DFT results

Compound, System, Method, Remark, Ionic contribution to the polarization based on formal charges [μC/cm²]
perovskite-phase PbTiO₃, "(111) film, ε_∥ = 0% (biaxial), Cm, pc axes a ≤ b ≤ c", PBEsol, "not checked against measurements; the cell is polar, so this may be a frozen ferroelectric's response", 49.9